Computed values

crystal, space group, case, method, volume [Å³/atom]
cubic AgCu2Al, No. 216, -, PBEsol, 13.5
trigonal GeSi2, No. 164, under biaxial strain of -2% in the (0001) plane, PBEsol, 20.2